With DFT-HSE06, we obtain for near-interfacial V_O defect with one H atom added, a-HfO₂ on a-In₂O₃ (0.6 Å into the amorphous In2O3 from interface 1) (remark: one site in one model; a lower structure may be missing; the passivant doesn't stay bonded at the defect; includes a wider rearrangement of the stack; not checked against measurements) an EB, positive when bound, relative to interstitial H 4.9 Å deep in amorphous In₂O₃, EF = E_VBM of amorphous In₂O₃ of 0.50 eV and a H binding energy relative to interstitial H 4.9 Å into a-In₂O₃, positive if bound, EF at the CBM of a-In₂O₃ of 0.50 eV.